Relaxed structures from a DFT study of Ga on Si's site at the Si core of the 90° Shockley partial in SiC (F-43m)

They can include metastable forms and reference structures, such as a clean host or a free molecule. Learned potentials proposed many of the starting structures, and made any amorphous part.

The defect in the dipole's cell (C288GaSi287, charge +1), relaxed in r2SCAN:
576
Lattice="15.0888 -15.1411 0.0158 16.9147 15.1411 -0.0209 0 0 12.3218" pbc="T T T"
C 8.443 -7.885 0.014
Si 15.608 -7.253 0.006
Si 20.909 -7.25 0.005
C 15.644 -5.363 0.006
C 20.927 -5.379 0.009
Si 22.7 -4.782 0.025
Si 6.598 -4.714 0.007
Si 17.432 -4.734 0.005
C 22.752 -2.898 0.025
C 27.848 -2.913 0.005
C 17.535 -2.845 0.003
Si 2.887 -2.205 0.002
Si 14.026 -2.196 0.003
C 2.664 -0.31 0.001
C 7.791 -0.346 0.015
C 14.276 -0.311 0.001
C 16.273 2.212 0
C 27.272 2.158 0.001
C 5.892 2.255 -0.004
C 11.075 2.362 0.005
Si 18.078 2.842 -0.004
Si 12.829 2.909 0.009
C 18.152 4.732 0.001
C 23.549 4.68 0.027
C 12.871 4.773 0.011
Si 25.352 5.327 0.002
Si 9.349 5.406 -0.001
Si 14.633 5.383 0.006
Si 19.949 5.351 0.004
C 19.965 7.25 0
C 9.342 7.255 0.004
C 14.639 7.26 0.007
Si 11.108 7.862 0.023
Si 16.403 7.89 0
Si 21.754 7.879 0.004
C 11.083 9.722 0.049
C 16.367 9.778 -0.006
C 21.729 9.781 -0.007
Si 12.829 10.36 0.005
Si 18.131 10.408 -0.01
Si 6.08 0.367 0.057
Si 10.908 0.521 0.149
Si 23.544 2.754 0.064
Si 24.523 -2.321 0.17
C 25.057 -0.498 0.605
C 26.593 -0.491 1.313
Si 8.81 0.516 1.257
C 13.059 -12.935 1.539
Si 14.818 -12.295 1.543
C 14.742 -10.406 1.544
C 20.034 -10.364 1.533
Si 11.132 -9.805 1.548
Si 16.508 -9.77 1.544
C 11.13 -7.887 1.545
C 16.493 -7.885 1.544
C 21.775 -7.87 1.546
Si 12.929 -7.253 1.546
Si 18.263 -7.251 1.544
C 12.964 -5.35 1.547
C 18.292 -5.37 1.545
C 7.55 -5.304 1.544
Si 20.066 -4.751 1.548
Si 9.37 -4.672 1.515
Si 14.77 -4.728 1.547
C 20.147 -2.868 1.542
C 3.824 -2.82 1.55
C 14.873 -2.835 1.549
C 9.415 -2.749 1.467
Si 11.334 -2.155 1.532
Si 16.693 -2.204 1.541
C 22.169 -0.381 1.49
C 16.927 -0.318 1.527
Si 18.757 0.311 1.499
Si 30.18 0.313 1.5
C 3.264 2.23 1.528
C 13.648 2.223 1.547
C 18.958 2.199 1.529
C 8.455 2.332 1.493
Si 26.27 2.726 1.549
Si 20.794 2.803 1.533
Si 4.984 2.91 1.521
Si 15.427 2.852 1.544
Si 10.208 2.961 1.54
C 15.496 4.738 1.545
C 20.846 4.707 1.542
C 26.245 4.665 1.536
C 10.223 4.806 1.547
Si 6.696 5.42 1.521
Si 17.276 5.368 1.542
C 22.667 7.248 1.546
C 17.291 7.259 1.541
Si 13.75 7.877 1.549
Si 19.071 7.887 1.539
C 13.716 9.753 1.548
C 19.041 9.785 1.533
Si 15.464 10.397 1.534
Si 20.82 10.422 1.532
C 15.375 12.283 1.519
Si 17.113 12.929 1.516
C 16.904 14.822 1.5
Si 23.547 -7.283 1.556
Si 7.545 -7.238 1.557
C 23.542 -5.439 1.562
Si 25.292 -4.832 1.627
Si 21.923 -2.27 1.555
Si 26.966 -2.327 1.553
Si 5.605 -2.151 1.56
C 5.304 -0.261 1.606
C 11.746 -0.297 1.593
Si 3.478 0.345 1.561
Si 13.496 0.333 1.561
Si 22.654 5.324 1.566
Si 11.994 5.389 1.55
C 11.991 7.25 1.56
C 25.264 -2.99 1.716
C 24.385 2.107 1.655
Si 23.919 0.233 1.869
C 9.12 -0.279 2.939
Si 8.606 -2.108 3.032
C 29.285 -0.335 3.002
Si 21.337 0.269 3.02
Si 27.403 0.265 2.958
Si 7.579 2.962 3.029
C 15.717 -12.927 3.083
Si 17.463 -12.283 3.086
C 12.053 -10.423 3.085
C 17.397 -10.401 3.085
Si 13.835 -9.782 3.084
Si 19.149 -9.756 3.082
C 8.443 -7.888 3.093
C 13.824 -7.886 3.085
C 19.132 -7.886 3.085
Si 15.608 -7.255 3.085
Si 20.894 -7.265 3.086
Si 10.238 -7.237 3.084
C 15.644 -5.365 3.086
C 20.902 -5.411 3.089
C 10.258 -5.31 3.075
Si 22.669 -4.841 3.095
Si 12.08 -4.706 3.089
Si 17.431 -4.735 3.085
Si 6.652 -4.645 3.088
C 22.675 -3.016 3.091
C 27.85 -2.901 3.1
C 12.162 -2.804 3.1
C 17.531 -2.848 3.083
C 6.647 -2.669 3.083
Si 2.862 -2.203 3.079
Si 14.022 -2.19 3.094
Si 19.323 -2.223 3.08
C 2.614 -0.31 3.073
C 14.289 -0.306 3.115
C 19.541 -0.335 3.059
Si 0.819 0.323 3.061
Si 16.1 0.325 3.088
Si 10.88 0.351 3.111
C 11.021 2.241 3.07
C 16.284 2.212 3.082
C 21.657 2.156 3.096
C 27.247 2.163 3.061
C 5.826 2.353 3.067
Si 18.086 2.84 3.075
Si 29.035 2.819 3.055
Si 12.795 2.86 3.083
C 12.848 4.739 3.088
C 18.159 4.734 3.079
C 23.546 4.679 3.127
C 7.579 4.812 3.053
Si 25.353 5.324 3.084
Si 9.344 5.41 3.081
Si 14.621 5.365 3.085
Si 19.956 5.355 3.082
C 14.629 7.246 3.086
C 9.339 7.26 3.087
C 19.977 7.262 3.078
Si 11.109 7.853 3.105
Si 16.396 7.882 3.08
Si 21.771 7.899 3.082
C 11.091 9.704 3.131
C 16.36 9.77 3.075
C 21.763 9.825 3.071
Si 12.828 10.361 3.094
Si 18.123 10.403 3.07
C 18.024 12.293 3.058
Si 14.467 12.917 3.051
Si 6.012 0.501 3.197
Si 23.533 2.755 3.184
Si 24.356 -2.345 3.268
C 23.843 -0.512 3.732
Si 8.105 0.516 4.252
C 22.302 -0.501 4.406
C 26.736 -0.379 4.544
C 13.041 -12.938 4.618
Si 14.808 -12.299 4.621
C 14.736 -10.409 4.626
C 20.031 -10.363 4.631
Si 11.151 -9.784 4.627
Si 16.504 -9.772 4.625
C 11.142 -7.877 4.622
C 16.489 -7.887 4.627
C 21.777 -7.874 4.626
Si 18.259 -7.254 4.626
Si 23.547 -7.276 4.641
Si 7.544 -7.24 4.633
Si 12.935 -7.249 4.625
C 12.97 -5.352 4.624
C 18.286 -5.376 4.628
C 23.544 -5.424 4.647
C 7.549 -5.306 4.627
Si 20.059 -4.764 4.627
Si 9.365 -4.671 4.625
Si 14.774 -4.729 4.627
C 20.133 -2.891 4.624
C 3.805 -2.836 4.614
C 14.88 -2.839 4.629
C 9.402 -2.739 4.627
Si 21.905 -2.327 4.613
Si 26.96 -2.271 4.63
Si 5.571 -2.153 4.612
Si 16.694 -2.205 4.625
C 16.929 -0.319 4.627
Si 3.411 0.335 4.623
Si 18.737 0.315 4.606
Si 30.15 0.31 4.564
C 3.255 2.228 4.614
C 13.637 2.223 4.627
C 18.946 2.204 4.619
C 8.438 2.324 4.557
Si 15.424 2.848 4.621
Si 20.774 2.817 4.622
Si 26.341 2.805 4.634
Si 4.976 2.913 4.611
Si 10.196 2.909 4.603
C 15.493 4.735 4.624
C 20.839 4.718 4.627
C 26.281 4.709 4.619
C 10.216 4.772 4.614
Si 22.647 5.336 4.647
Si 6.698 5.41 4.599
Si 11.985 5.375 4.63
Si 17.275 5.364 4.62
C 11.987 7.239 4.641
C 17.289 7.254 4.619
C 22.664 7.255 4.627
Si 13.748 7.869 4.628
Si 19.069 7.882 4.618
C 13.716 9.743 4.627
C 19.036 9.777 4.609
Si 15.461 10.395 4.613
Si 20.813 10.414 4.607
C 15.369 12.285 4.598
Si 17.107 12.929 4.594
C 16.886 14.823 4.573
Si 25.301 -4.822 4.685
C 25.278 -2.971 4.74
Si 11.296 -2.155 4.657
C 5.153 -0.287 4.652
C 11.586 -0.27 4.705
Si 13.438 0.341 4.655
C 24.559 2.141 4.74
Si 24.989 0.259 4.952
C 7.804 -0.288 5.947
Si 21.51 0.259 6.049
Si 8.316 -2.145 6.092
C 19.629 -0.338 6.106
C 29.364 -0.339 6.122
Si 27.568 0.264 6.079
Si 6.041 0.36 6.128
C 21.689 2.156 6.138
C 5.879 2.251 6.132
Si 7.591 2.946 6.102
C 7.578 4.797 6.131
Si 18.125 10.403 6.149
C 18.028 12.295 6.138
Si 14.471 12.908 6.14
C 15.712 -12.927 6.165
Si 17.458 -12.281 6.161
C 12.056 -10.416 6.169
C 17.398 -10.398 6.167
Si 13.837 -9.778 6.168
Si 19.15 -9.744 6.164
C 8.443 -7.887 6.173
C 13.824 -7.883 6.168
C 19.14 -7.873 6.168
Si 15.608 -7.254 6.168
Si 20.907 -7.251 6.167
Si 10.241 -7.246 6.163
C 15.643 -5.363 6.169
C 20.927 -5.38 6.171
C 10.27 -5.333 6.152
Si 22.7 -4.783 6.186
Si 6.599 -4.709 6.163
Si 12.087 -4.717 6.165
Si 17.431 -4.734 6.168
C 22.752 -2.898 6.186
C 27.846 -2.915 6.167
C 6.521 -2.813 6.152
C 12.186 -2.823 6.17
C 17.535 -2.845 6.166
Si 2.869 -2.208 6.158
Si 14.027 -2.198 6.17
Si 19.334 -2.22 6.156
C 2.606 -0.316 6.168
C 14.277 -0.314 6.179
Si 0.8 0.322 6.151
Si 16.084 0.323 6.161
C 16.273 2.211 6.164
C 27.271 2.157 6.163
C 11.07 2.348 6.158
Si 18.077 2.841 6.158
Si 23.544 2.754 6.225
Si 29.045 2.829 6.151
Si 12.824 2.902 6.164
C 18.152 4.732 6.163
C 23.549 4.679 6.187
C 12.866 4.767 6.17
Si 25.352 5.326 6.162
Si 9.346 5.396 6.151
Si 14.629 5.379 6.165
Si 19.949 5.35 6.165
C 9.34 7.247 6.161
C 19.965 7.249 6.161
C 14.635 7.256 6.168
Si 11.105 7.857 6.183
Si 16.4 7.886 6.16
Si 21.754 7.879 6.164
C 11.081 9.718 6.209
C 16.362 9.773 6.154
C 21.729 9.783 6.151
Si 12.828 10.357 6.166
Si 24.523 -2.321 6.331
Si 10.898 0.504 6.29
C 25.058 -0.498 6.766
Si 8.781 0.521 7.295
C 26.592 -0.492 7.475
C 9.393 -2.741 7.615
C 8.456 2.331 7.622
C 13.057 -12.935 7.704
Si 14.816 -12.294 7.706
C 14.742 -10.406 7.707
C 20.04 -10.379 7.697
Si 11.131 -9.805 7.71
Si 16.507 -9.769 7.707
C 11.13 -7.887 7.707
C 16.493 -7.885 7.707
C 21.777 -7.882 7.704
Si 12.929 -7.254 7.709
Si 18.263 -7.252 7.708
Si 23.547 -7.288 7.714
Si 7.544 -7.242 7.714
C 12.964 -5.352 7.711
C 18.292 -5.371 7.708
C 23.542 -5.442 7.722
C 7.547 -5.31 7.7
Si 20.067 -4.752 7.71
Si 9.363 -4.671 7.668
Si 14.77 -4.73 7.71
C 20.148 -2.869 7.703
C 3.817 -2.827 7.704
C 14.873 -2.837 7.714
Si 21.923 -2.271 7.716
Si 26.965 -2.328 7.714
Si 5.6 -2.19 7.705
Si 11.318 -2.159 7.694
Si 16.693 -2.205 7.705
C 22.17 -0.382 7.651
C 5.31 -0.294 7.706
C 16.928 -0.319 7.693
Si 3.436 0.346 7.688
Si 13.474 0.333 7.731
Si 18.757 0.31 7.663
Si 30.175 0.312 7.668
C 3.272 2.228 7.687
C 13.637 2.221 7.709
C 18.957 2.198 7.692
Si 26.27 2.726 7.71
Si 15.421 2.85 7.706
Si 20.793 2.802 7.695
Si 4.997 2.901 7.654
Si 10.204 2.961 7.683
C 15.492 4.736 7.706
C 20.845 4.706 7.703
C 26.245 4.664 7.697
C 10.22 4.805 7.703
Si 22.653 5.323 7.726
Si 6.704 5.405 7.675
Si 11.991 5.388 7.708
Si 17.273 5.366 7.703
C 11.989 7.248 7.72
C 22.666 7.246 7.707
C 17.289 7.257 7.701
Si 13.749 7.876 7.709
Si 19.069 7.884 7.699
C 13.714 9.752 7.709
C 19.037 9.781 7.692
Si 15.463 10.395 7.695
Si 20.815 10.414 7.689
C 15.373 12.281 7.681
Si 17.11 12.928 7.678
C 16.895 14.821 7.674
Si 25.292 -4.834 7.787
C 11.704 -0.295 7.762
C 24.384 2.106 7.816
C 25.263 -2.992 7.876
Si 23.919 0.232 8.029
C 8.92 -0.282 9.007
Si 27.402 0.265 9.121
C 15.726 -12.926 9.245
Si 17.471 -12.28 9.246
C 12.053 -10.422 9.247
C 17.401 -10.403 9.246
Si 13.835 -9.782 9.246
Si 19.155 -9.763 9.244
C 13.824 -7.887 9.247
C 19.136 -7.893 9.246
Si 15.608 -7.256 9.247
Si 20.898 -7.272 9.245
Si 10.235 -7.234 9.244
C 15.645 -5.367 9.248
C 20.904 -5.416 9.249
C 10.252 -5.302 9.233
Si 6.646 -4.666 9.243
Si 12.076 -4.705 9.25
Si 17.431 -4.736 9.247
C 17.532 -2.849 9.244
C 6.633 -2.706 9.232
Si 2.872 -2.209 9.241
Si 19.324 -2.224 9.241
Si 8.552 -2.123 9.177
C 2.645 -0.309 9.238
C 19.543 -0.336 9.22
C 29.282 -0.335 9.168
Si 0.825 0.325 9.226
Si 16.095 0.324 9.249
Si 21.338 0.268 9.18
Si 10.811 0.376 9.247
Si 5.845 0.493 9.234
C 16.279 2.211 9.242
C 27.246 2.163 9.223
C 5.87 2.299 9.22
C 10.998 2.255 9.23
Si 18.083 2.839 9.236
Si 29.034 2.819 9.218
Si 7.628 2.941 9.189
Si 12.786 2.863 9.242
C 12.845 4.741 9.249
C 18.156 4.733 9.24
C 7.581 4.794 9.21
Si 25.352 5.323 9.244
Si 9.348 5.409 9.24
Si 14.619 5.366 9.245
Si 19.954 5.353 9.243
C 14.63 7.247 9.247
C 9.338 7.258 9.247
C 19.974 7.259 9.239
Si 16.397 7.882 9.241
Si 21.768 7.893 9.242
C 16.361 9.771 9.236
C 21.757 9.817 9.23
Si 18.125 10.403 9.23
C 18.031 12.296 9.219
Si 14.467 12.917 9.213
C 8.442 -7.889 9.253
Si 22.669 -4.843 9.255
C 22.675 -3.018 9.252
C 27.85 -2.901 9.262
C 12.152 -2.803 9.261
Si 14.016 -2.192 9.256
C 14.276 -0.307 9.276
C 21.657 2.155 9.257
Si 23.533 2.755 9.345
C 23.546 4.678 9.287
Si 11.109 7.853 9.266
C 11.091 9.704 9.292
Si 12.828 10.361 9.255
Si 24.356 -2.346 9.429
C 23.843 -0.513 9.893
C 22.303 -0.502 10.566
C 26.735 -0.379 10.706
Si 30.155 0.311 10.725
Ga 8.389 0.503 10.693
C 16.898 14.824 10.736
C 13.045 -12.938 10.778
Si 14.812 -12.298 10.783
C 14.738 -10.409 10.786
C 20.046 -10.378 10.787
Si 11.15 -9.782 10.788
Si 16.506 -9.772 10.786
C 11.14 -7.874 10.782
C 16.49 -7.888 10.787
C 21.781 -7.878 10.786
Si 18.26 -7.255 10.785
Si 23.549 -7.276 10.803
Si 7.543 -7.242 10.794
Si 12.934 -7.248 10.785
C 12.969 -5.351 10.784
C 18.287 -5.377 10.787
C 23.545 -5.424 10.808
C 7.545 -5.311 10.788
Si 20.06 -4.765 10.787
Si 25.302 -4.822 10.846
Si 9.356 -4.664 10.784
Si 14.773 -4.73 10.786
C 20.134 -2.893 10.784
C 3.824 -2.826 10.776
C 14.879 -2.84 10.787
C 9.377 -2.721 10.785
Si 21.905 -2.328 10.774
Si 26.96 -2.27 10.791
Si 5.607 -2.188 10.771
Si 11.275 -2.155 10.813
Si 16.694 -2.205 10.784
C 5.318 -0.285 10.786
C 11.525 -0.26 10.847
C 16.93 -0.319 10.783
Si 13.419 0.348 10.807
Si 18.737 0.314 10.765
Si 3.45 0.353 10.779
C 3.279 2.231 10.771
C 13.628 2.227 10.786
C 18.945 2.203 10.779
C 8.454 2.419 10.758
Si 15.42 2.849 10.781
Si 20.774 2.817 10.782
Si 26.34 2.806 10.795
Si 5.007 2.901 10.796
Si 10.21 2.95 10.779
C 15.492 4.737 10.785
C 20.838 4.717 10.787
C 26.28 4.71 10.78
C 10.229 4.801 10.78
Si 22.646 5.335 10.808
Si 6.709 5.406 10.764
Si 11.994 5.389 10.793
Si 17.275 5.365 10.781
C 11.993 7.249 10.803
C 17.29 7.257 10.78
C 22.663 7.253 10.788
Si 13.752 7.875 10.789
Si 19.07 7.883 10.779
C 13.72 9.748 10.788
C 19.04 9.782 10.77
Si 15.465 10.399 10.775
Si 20.819 10.414 10.77
C 15.374 12.289 10.759
Si 17.114 12.931 10.757
C 25.278 -2.971 10.901
C 24.559 2.141 10.901
Si 24.988 0.259 11.113
Si 21.511 0.259 12.21
Si 27.569 0.264 12.238
C 15.721 -12.927 12.321
Si 17.466 -12.282 12.33
C 12.057 -10.415 12.328
C 17.402 -10.399 12.324
Si 13.838 -9.777 12.328
Si 19.154 -9.745 12.323
C 13.824 -7.882 12.327
C 19.141 -7.873 12.323
Si 10.24 -7.242 12.323
C 10.268 -5.327 12.311
Si 12.086 -4.714 12.323
C 6.521 -2.826 12.322
C 12.184 -2.818 12.321
Si 8.315 -2.162 12.302
Si 19.335 -2.22 12.316
C 19.629 -0.338 12.265
C 29.365 -0.338 12.28
Si 0.826 0.325 12.305
Si 16.084 0.324 12.313
C 21.689 2.157 12.299
Si 29.046 2.83 12.31
Si 7.6 2.969 12.296
C 7.579 4.815 12.312
C 18.04 12.302 12.3
Si 14.473 12.909 12.3
